Computed values

At the PBEsol level, the asymmetric 51.7° grain boundary (6 -8 5)/(2 0 -1) (Σ25) in fcc Ir (remark: not checked against measurements) shows a grain boundary formation energy of 1.97 J m-2.